Computed values

When a Ge–Ta defect pair (Ge_{Zr}–Ta_{Zr}) in monoclinic zirconium(IV) oxide (charge 0, spin 1/2, about C1 symmetry, nucleus: O with 3 Zr at 2.09 to 2.18 Å, 2.54 Å from the atom with the most spin) is calculated with r2SCAN on HSE06 geometries (remark: this charge is never the stable one; in a test radical the isotropic part was over 25% off the all-electron value), the ¹⁷O hyperfine coupling (Axx + Ayy + Azz)/3 is -39.0 MHz and the ¹⁷O anisotropic HFCC A_aniso (A∥ = A_iso + 2A_aniso) is -5.60 MHz. When one impact of a neutral 50 eV Ar atom on non-crystalline SiO2 with F, in reconstructed form (incident at 30° from the normal, on a line that passes 1.22 Å from F at the top and 0.88 Å from O 3.1 Å below the top, slab at 0 K, depths below the host's highest atom, negative above it) is calculated with r2SCAN molecular dynamics (remark: one trajectory, not a mean; a learned potential made the glass), the projectile KE after 199 fs is 4.44 eV. We ran HSE06 on Ag on Ga's site in beta-Ga2O3 [C2/m] (charge +1, spin 1/2, on the Ga site with 6 O at a mean 2.00 Å, about C1 symmetry, nucleus: Ga with 6 O at 1.91 to 2.13 Å, 1.95 Å from the atom with the most spin) (remark: the isotropic part lacks core polarization) and found that its isotropic hyperfine parameter a(⁶⁹Ga) is -44.3 MHz and its anisotropic part (A∥ − a_iso)/2 of the ⁶⁹Ga hyperfine interaction is 0.66 MHz. We ran PBEsol on rescaled r2SCAN geometries on interstitial Cl in Ta2N [P-31m] (another low site, Cl next to 6 Ta and 1 N, host N displaced off the lattice sites, 2.06 Å from the nearest ideal Ta site) (remark: not checked against measurements; the lowest interstitial has a host atom off its site, which may take a high barrier to reach) and found that its ΔE without ZPE vs. the lowest-energy r2SCAN site (Cl next to 6 Ta and 1 N, host N off-lattice) is 0.07 eV. We ran HSE06 on r2SCAN geometries on an O atom (bonded to 3 In; 3.05 Å from the defect) at an O vacancy (charge 0; the missing O was bonded to 3 In; nearest metals In at 1.8 Å, In at 2.0 Å, In at 2.6 Å, In at 3.5 Å and In at 3.8 Å) in amorphous In2O3 (remark: such values missed their lab check; a learned potential made the glass; the structure isn't a minimum in HSE06) and found that its electric quadrupole coupling constant C_Q of the O-17 nucleus is 6.01 MHz. When a La–vacancy defect pair (La_{Zr}–V_{O}) in hafnium zirconate (HfZrO4) [Pc] (polar orthorhombic phase, Hf and Zr in alternate (001) planes, charge 0, spin 1/2, on the O site with 1 Hf and 2 Zr at a mean 2.11 Å, about C1 symmetry, nucleus: O with 2 Zr at 2.11 to 2.34 Å and 2 Hf at 2.16 to 2.20 Å, 2.2 Å from the atom with the most spin) is calculated with HSE06, the atomic p spin population ρp (PAW sphere) is 0.020 electrons. We ran ωB97M-V/SMD//B3LYP-D4 on hydrolysis by water of the Si-Si bond of SiH3-SiH3 in aqueous solution (cluster model of silicon) (no further explicit waters, etchant at 1 mol/L, direct path with no adduct) (remark: this method missed its lab check; a structure keeps a stray imaginary mode) and found that its electronic energy change on forming the reactant complex from the isolated reactants is -6.4 kJ/mol. We ran optB88-vdW//rev-vdW-DF2 on MoOCl4* → MoCl4* + O* on the Si-terminated tetragonal MoSi2(112) surface with 6.5 CH3/nm² preadsorbed (1.24 nm² cell) (remark: the same calculation in rev-vdW-DF2 missed its lab check on clean surfaces' barriers; the surface itself rearranges; the layer rearranges into a higher form than its reference, and a lower one may exist; an adsorbed state may be short-lived; the layer has a lower arrangement that the search missed; the saddle has no imaginary mode on a rigid slab; may include a further rebuilding of the surface) and found that its forward barrier Ea,fwd, referenced to the adsorbed reactant is 1.44 eV. We ran rev-vdW-DF2 on one palladium atom incorporated on the silicon sublattice of CoSi at 3.0 Å below the Co/Si-terminated (100) face (remark: this method missed its lab check on pure metals) and found that its energy of the impurity at this site relative to the same kind of site 4.4 Å deep (negative means more stable here) is -0.04 eV. We ran r2SCAN+rVV10 on a free-standing (111) slab of polar orthorhombic (Pca21) HfO2 with 3 cation layers (polar axis c, with 4 × (O replaced by 2 F) on each face per 45 Å² cell) (remark: not checked against measurements; it may have no barrier to the lower form; only metastable) and found that its mean bond length of F bound to 1 cation (at the polarization's negative face) is 1.88 Å, its mean Bader charge of F bound to 1 cation (at the polarization's negative face) is -0.64 e, its avg. F bond length (F CN = 2, negative polar face) is 2.16 Å, its average partial charge (Bader) of F with cation coordination number 2 at the negative polar surface is -0.74 e, its avg. F bond length (F CN = 3, negative polar face) is 2.19 Å and its average partial charge (Bader) of F with cation coordination number 3 at the negative polar surface is -0.77 e. When gaseous TeH(OEt) (name: ethoxohydridotellurium) is calculated with binary-encounter-Bethe (BEB) theory on G0W0 levels//ωB97X-D3(BJ) (remark: not checked against measurements), the total cross section for ionization by electron impact at 70 eV is 13.3 Å², the total cross section for ionization by electron impact at 100 eV is 12.7 Å², the total cross section for ionization by electron impact at 200 eV is 9.86 Å², the total cross section for ionization by electron impact at 500 eV is 5.69 Å² and the total cross section for ionization by electron impact at 1000 eV is 3.42 Å². We ran PBEsol on HSE06 geometries on a La–O defect pair (La_{Al}–O_{i}) in corundum (aluminum(III) oxide) (charge -1, spin 1/2, about C1 symmetry, nucleus: O with 3 Al at 1.80 to 1.99 Å and 1 O at 1.87 Å, part of the defect, 1.87 Å from the atom with the most spin) (remark: this charge is never the stable one) and found that its ¹⁷O hyperfine coupling (Axx + Ayy + Azz)/3 is -49.5 MHz, its ¹⁷O anisotropic HFCC A_aniso (A∥ = A_iso + 2A_aniso) is -72.0 MHz, its e²qQ/h for ¹⁷O is -4.22 MHz and its spin density integrated over the atom's Voronoi cell is 0.420 electrons. When NbP [I41md] (NbAs-type structure, in tension along [001], other stresses relaxed) is calculated with r2SCAN, the minimum Nb–P distance at maximum stress among atoms that are neighbors in the unstrained crystal is 2.58 Å and the max. Nb-P interatomic distance at max. stress (zero-strain neighbor list) is 2.93 Å. We ran r2SCAN+rVV10 on Gd- and F-doped o-Hf0.5Zr0.5O2 (Pca2₁), Gd on 12.5% of cation sites and F on 6.25% of anion sites (stress-free, one quasi-random Hf14Zr14Gd4O60F4 cell, uniform polarization reversal with oxygen crossing the cation planes, through Pbcm) (remark: this method missed its lab check; real films switch at far lower fields) and found that its Ec,int from the path's maximum slope, forward direction is 15.1 MV/cm and its intrinsic coercive field from the maximum slope of the switching path, backward is 14.4 MV/cm. When an Sc atom inserted into amorphous Si2N2O (charge +3, Fermi level at mid-gap, mean over cells' lowest sites) is calculated with r2SCAN+rVV10 on r2SCAN geometries (remark: not checked against measurements; a learned potential made the glass; the guest binds to a flaw of the glass in some cells), the E_sol vs. bulk Sc is 0.40 eV and the dissolution energy with respect to a free Sc atom is -3.80 eV. When perovskite BaZrO3 with 2 Gd for Ba and 1 Ba vacancy in 8 formula units (lowest arrangement found, stress-free, space group Pmm2, pseudocubic axes a ≤ b ≤ c) is calculated with LDA (remark: not checked against measurements; includes local shifts around the defects), the mean polar displacement Δ_Zr along a is 0.086 Å, the average Zr polar off-centering along b is 0.000 Å, the mean polar displacement Δ_Zr along c is 0.000 Å and the ionic polarization calculated from formal charges is 19.7 μC/cm². We ran r2SCAN on nitrogen vacancy near the Si3N4/Si(001) interface (0.5 Å into the Si from interface 2, total charge +1, reaction: among the atoms of the N vacancy + H2, a step that breaks Si-Si and H-H and forms Si-H, Si-H and Si-H) (remark: one path at one site in one model; not checked against measurements) and found that its reaction energy is -1.07 eV. When the recoil ejection of F from the surface of Si(110), with one H on each top Si atom, then modified (H replaced by F: 2.4 per nm²) (kick along the outward normal to the F atom, which has 1 F-Si bond to the surface and is outermost, 1.25 nm² cell at 0 K, one trajectory after a recoil of 7.028 eV) is calculated with r2SCAN molecular dynamics, the rise in potential energy 6.6 fs into the simulation is 1.32 eV, the rise in potential energy 14.26 fs into the simulation is 2.87 eV, the rise in potential energy 23.14 fs into the simulation is 4.01 eV, the rise in potential energy 33.64 fs into the simulation is 4.84 eV, the rise in potential energy 47.14 fs into the simulation is 5.48 eV and the rise in potential energy 62.14 fs into the simulation is 5.75 eV. We ran B3LYP-D4/C-PCM on the first transition state in the aqueous cleavage of the Al-O bond of AlCl2(H2O)-OAl(OH)2(H2O) (a cluster model of Al2O3) by H3PO4 (3 further explicit waters, etchant at 1 mol/L, a path on which the metal first binds the new group; at this point: Al-O forms) and found that its distance between the central Al and the leaving O is 1.793 Å, its magnitude of the imaginary vibrational frequency is 109 cm^-1, its length of the forming Al–O bond is 2.625 Å and its attack angle relative to the bond to the leaving group is 78 deg. When an In atom (bonded to 5 O; 3.50 Å from the defect) at an O vacancy (charge 0; the missing O was bonded to 3 In; nearest metals In at 1.9 Å, In at 1.9 Å, In at 2.5 Å, In at 3.0 Å and Ga at 3.4 Å) in amorphous In-Ga-Zn-O (In:Ga:Zn = 3:2:1) is calculated with HSE06 on r2SCAN geometries (remark: such values missed their lab check, which had only other elements; a learned potential made the glass), the C_Q(¹¹⁵In) is 119 MHz. We ran r2SCAN+rVV10 on the removal of one surface atom as Rh(g) on F adsorbed on clean Rh(100), coverage 10.5 nm⁻² (1.15 nm² cell) (remark: not checked against measurements; an upper bound) and found that its ΔE_rem (minimum over sites found, any ligands supplied by the surface) is 6.03 eV. When the fourth intermediate in the aqueous cleavage of the Ge-N bond of GeF3-NHGe(OH)3 (a cluster model of the oxidised surface of a nitride of Ge) by H3PO4 (3 further explicit waters, etchant at 1 mol/L, associative path; at this point: adduct) is calculated with B3LYP-D4/C-PCM, the distance between the central Ge and the leaving N is 2.027 Å. We ran transition-state theory with Eckart tunneling on ωB97M-V//ωB97X-D3(BJ) on the oxidative addition reaction MoBr4 + CH3OH → MoH(CH3O)Br4 in the gas phase (remark: this method missed its lab check on rates; spin-contaminated; needs a change of spin, so may be far slower; may be far slower at low pressure) and found that its log10 P_rxn (per collision, singlet channel, T = 100 °C, high-pressure limit) is -34.7, its log10 P_rxn (per collision, singlet channel, T = 200 °C, high-pressure limit) is -28.4, its log10 P_rxn (per collision, singlet channel, T = 300 °C, high-pressure limit) is -24.2 and its log10 P_rxn (per collision, singlet channel, T = 400 °C, high-pressure limit) is -21.3. We ran HSE06 on a Hf–vacancy defect pair (Hf_{La}–V_{La}) in A-type lanthanum sesquioxide (charge -3, spin 1/2, about C1 symmetry, nucleus: La with 7 O at 2.38 to 2.82 Å, with the most spin) (remark: not fully relaxed; probably depends on the cell's size; the isotropic part lacks core polarization) and found that its principal ¹³⁹La hyperfine coupling of smallest magnitude is 2.15 MHz, its principal ¹³⁹La hyperfine coupling of second-largest magnitude is 3.37 MHz and its ¹³⁹La A-tensor principal component (largest in magnitude) is 24.2 MHz.